Within SCAN+rVV10, Mg substituting for Zn in HfCuZn [P31m] (1 in 9) is found to have a density of states within about 0.4 eV of the Fermi level of 0.574 states/eV per atom.

Within DFT-PBEsol, N_i⁰ in CaPtP [P213] (24-atom cell) is found to have a density of states within about 0.4 eV of the Fermi level of 0.364 states/eV per atom.